{"formula": "a Si vacancy near the interface of SiO2 on the polar faces of 4H-SiC (model 4)", "case": "6.4 Å into the 4H-SiC from interface 2, the C face, (000-1), of 4H-SiC against SiO2, at a site bonded to 4 C", "xc": "hybrid DFT (HSE06)", "remark": "one site in one model; the defect moves or rebonds away from this site; a broken-symmetry spin state; this method missed its lab check; includes rebonding", "ε_vert(0 → -1) − E_VBM of 4H-SiC [eV]": 3.01, "reorganisation energy released in charge state -1 after vertical charge transition from 0 [eV]": 0.86, "ε_vert(-1 → 0) − E_VBM of 4H-SiC [eV]": 1.08, "reorganisation energy released in charge state 0 after vertical charge transition from -1 [eV]": 1.07, "configuration coordinate displacement ΔQ for the 0/-1 transition [amu^½ Å]": 9.7}